Calculated properties

compound, system, method, remark, segregation energy from a substitutional site in bulk Ru (negative if bound) (most stable site) [eV]
Cl in hcp Ru at the symmetric tilt grain boundary with boundary plane (10-13) and rotation axis [1-210], one impurity atom per 0.67 nm², PBEsol, the same calculation in r2SCAN missed its lab check, -1.33